First-principles data

## Mo6IrPt (space group No. 200)
hybrid DFT (HSE06) results
remark: doubtful: it includes the strain energy of another functional's geometry
alloy formation enthalpy from the Pm-3n parent compounds Mo3Ir and Mo3Pt: 8.801 meV atom⁻¹